Calculated properties

Calculations on a Zr_Sc center in orthorhombic BaCuScS₃ (space group Cmcm) (in the growth that favours it most) with r²SCAN with HSE06 band edges (remark: further charges may be stable) yield an E_form at the VBM (q = +1) of -1.07 eV and an E_form at the VBM (q = -1) of 2.77 eV. With r²SCAN with HSE06 band edges, we obtain for a Ca_Li center in B1 lithium hydride (in the growth that favours it most) (remark: further charges may be stable) a formation energy for EF in the middle of the band gap of 0.42 eV. Calculations on the tetragonal ordered Cd₀.₅Zn₀.₅S (110) surface (space group I4̄2d) (terminated by S over CdZn, from the bulk band edges) with r²SCAN yield an E_vac − E_VBM of 6.28 eV. With r²SCAN with HSE06 band edges, we obtain for a Sb_Ge center in type-II clathrate germanium (space group Fd3̄m) (site 32e at 0.22 0.22 0.22) an E(1+/0) - E_VBM of 1.40 eV and an E_CBM - E(1+/0) of 0.02 eV. Experimentally, Ge (diamond, Fd-3m) has a defect level below the conduction band of 0.0096 eV (for Sb, donor). Experimentally, Ge (phase not stated) has a defect level below the conduction band of 9.6 meV (for Sb, 9 K, donor, optical absorption). Calculations on the hexagonal strontium hexaaluminate (101̄3) surface (space group P6₃/mmc) (terminated by a half-occupied layer of O over SrAl, O, Al, 2 O, 2 Al (out of 3 Al) and Al₂O₂) with r²SCAN yield a work function of 4.68 eV. Calculations on triclinic ordered NiPSe₁.₅S₁.₅ (space group P1) with r²SCAN+rVV10 yield an energy per unit area required to peel a layer from the bulk of 17.8 meV Å⁻², an E_exf of 55 meV atom⁻¹, a vacuum level shift ΔE_vac across the layer of 0.12 eV and a vertical distance between the top and bottom atoms of a layer of 3.27 Å. Calculations on a Cl_S center in tetragonal SrAgSF (space group P4/nmm) with r²SCAN with HSE06 band edges (remark: further charges may be stable; The perfect crystal gains by a distortion that a defect or a carrier set off in another calculation, so it is probably unstable at 0 K, and these numbers are for the undistorted form) yield an E(1+/1−) - E_VBM of 2.05 eV and an E_CBM - E(1+/1−) of 0.27 eV. With HSE06, we obtain for a Li_Cd center in cubic ordered Mg₀.₁₂₅Cd₀.₈₇₅Te (space group F4̄3m) (site 24g at 0.0 0.25 0.25) an E(0/1−) - E_VBM of 0.09 eV and an E_CBM - E(0/1−) of 1.67 eV.